DFT results

Within r²SCAN+rVV10, Hf1 N2 Zr1 (space group R-3m, No. 166) is found to have a calculated energy gap of 0.0 eV.

Within r²SCAN+rVV10, DyRhIn (space group P-62m) (remark: 4f levels left out) is found to have a calculated energy gap of 0.0 eV.

gadolinium scandium aluminum garnet (Gd3Sc2Al3O12) was studied in HSE06, where its calculated energy gap equals 5.9 eV.

Within r²SCANh, O28 Ta7 V1 Zn8 (space group Cm, No. 8) (non-spin-polarized) is found to have a calculated energy gap of 4.1 eV.

Within HSE06, ThNBr (space group P4/nmm) is found to have a calculated energy gap of 3.6 eV.

Within DD-r²SCANH with spin-orbit coupling, thortveitite-type indium disilicate is found to have a calculated energy gap of 6.4 eV.

Within HSE06, lead metagermanate (PbGeO3) (space group R-3, No. 148) is found to have a calculated energy gap of 3.9 eV. Experimentally, PbGeO3 (phase not stated) has an optical gap of 3.94 eV (powder, nanostructure, flower-like microstructures of nanorods 100-300 nm wide, optical absorption edge).

Within HSE06, As1 Na1 Sr1 (space group P-62m, No. 189) is found to have a calculated energy gap of 1.6 eV.

Ge1 O56 Pt15 Sc16 (space group R-3m, No. 166) was studied in HSE06, where its calculated energy gap equals 3.6 eV.

In16 O48 Sb1 Sc15 (space group R3, No. 146) (non-spin-polarized) was studied in r²SCANh, where its calculated energy gap equals 2.7 eV.

Ag1 Ca1 F4 (space group I4/mcm, No. 140) was studied in HSE06, where its calculated energy gap equals 3.2 eV.

Within r²SCAN, In1 Na1 O4 Sn1 (space group Pnma, No. 62) is found to have a calculated energy gap of 2.0 eV.